r²SCAN predicts that CdHgMg$_{2}$S$_{2}$Se$_{2}$ (Pmm2) ((010) in-plane biaxial strain of +3%, no out-of-plane cell relaxation) has a static k value of 11.2.